{"compound": "TlBa5I4", "space_group": "I4/m", "method": "r²SCAN+rVV10", "I 5p electron count per atom (filled states)": 5.7, "occupied I 5p band centre relative to EF [eV]": -5.40}
{"compound": "Y2GaSn", "space_group": "P21/m", "method": "r2SCAN meta-GGA", "Y 4d electron count per atom (filled states)": 2.0, "occupied Y 4d band centre relative to EF [eV]": -1.70, "Ga 4s electron count per atom (filled states)": 1.2, "occupied Ga 4s band centre relative to EF [eV]": -6.23, "Ga 4p electron count per atom (filled states)": 2.4, "occupied Ga 4p band centre relative to EF [eV]": -2.03}
{"compound": "TaMn2Al5", "space_group": "I4/mmm", "method": "r2SCAN meta-GGA", "Ta 5d electron count per atom (filled states)": 4.5, "occupied Ta 5d band centre relative to EF [eV]": -2.75, "Mn 3d electron count per atom (filled states)": 5.9, "occupied Mn 3d band centre relative to EF [eV]": -2.39, "Al 3p electron count per atom (filled states)": 2.2, "occupied Al 3p band centre relative to EF [eV]": -4.24}
{"compound": "TaNiSe5", "space_group": "Cmcm", "method": "r²SCAN+rVV10", "Ni 3d electron count per atom (filled states)": 8.6, "occupied Ni 3d band centre relative to EF [eV]": -2.48, "Ta 5d electron count per atom (filled states)": 3.8, "Se 4p electron count per atom (filled states)": 4.3, "occupied Se 4p band centre relative to EF [eV]": -3.18}
{"compound": "Sr2Au5Ga4", "space_group": "Fmmm", "method": "r2SCAN meta-GGA", "Au 5d electron count per atom (filled states)": 9.6, "occupied Au 5d band centre relative to EF [eV]": -5.08, "Ga 4s electron count per atom (filled states)": 1.4, "occupied Ga 4s band centre relative to EF [eV]": -6.57, "Ga 4p electron count per atom (filled states)": 2.5, "occupied Ga 4p band centre relative to EF [eV]": -3.35}
{"compound": "BaAgMnCl6", "space_group": "P-31c", "method": "r²SCAN+U+rVV10", "Ag 4d electron count per atom (filled states)": 9.7, "occupied Ag 4d band centre relative to EF [eV]": -2.59, "Ba 5p electron count per atom (filled states)": 6.0, "occupied Ba 5p band centre relative to EF [eV]": -11.61, "Mn 3d electron count per atom (filled states)": 5.1, "occupied Mn 3d band centre relative to EF [eV]": -3.67}
{"compound": "PdAuGa4", "space_group": "P4/mmm", "method": "r2SCAN meta-GGA", "Pd 4d electron count per atom (filled states)": 9.2, "occupied Pd 4d band centre relative to EF [eV]": -4.00, "Au 5d electron count per atom (filled states)": 9.5, "occupied Au 5d band centre relative to EF [eV]": -5.68, "Ga 4s electron count per atom (filled states)": 1.2, "occupied Ga 4s band centre relative to EF [eV]": -6.43}
{"compound": "Ag4InAl2", "space_group": "P3m1", "method": "r2SCAN meta-GGA", "Al 3p electron count per atom (filled states)": 2.4, "occupied Al 3p band centre relative to EF [eV]": -3.97}
{"compound": "thorianite (thorium(IV) oxide)", "method": "r2SCAN meta-GGA", "Th 6d electron count per atom (filled states)": 1.3, "Th 6d-band center vs. VBM (occupied states) [eV]": -2.48, "Th 5f electron count per atom (filled states)": 0.6, "Th 5f-band center vs. VBM (occupied states) [eV]": -1.19, "O 2p electron count per atom (filled states)": 4.7, "O 2p-band center vs. VBM (occupied states) [eV]": -1.57}
{"compound": "Mn5Co2", "space_group": "R-3m", "method": "r2SCAN meta-GGA", "Mn 3d electron count per atom (filled states)": 5.7, "occupied Mn 3d band centre relative to EF [eV]": -2.98, "Co 3d electron count per atom (filled states)": 7.9, "occupied Co 3d band centre relative to EF [eV]": -2.07}
{"compound": "SmPtAl", "space_group": "Pnma", "method": "r2SCAN meta-GGA", "Sm 5d electron count per atom (filled states)": 2.2, "occupied Sm 5d band centre relative to EF [eV]": -2.78, "Pt 5d electron count per atom (filled states)": 9.0, "occupied Pt 5d band centre relative to EF [eV]": -3.92, "Al 3p electron count per atom (filled states)": 2.2, "occupied Al 3p band centre relative to EF [eV]": -3.02}
{"compound": "Ni6Pt2Sb", "space_group": "P-1", "method": "r2SCAN meta-GGA", "Sb 5p electron count per atom (filled states)": 3.6, "occupied Sb 5p band centre relative to EF [eV]": -5.50}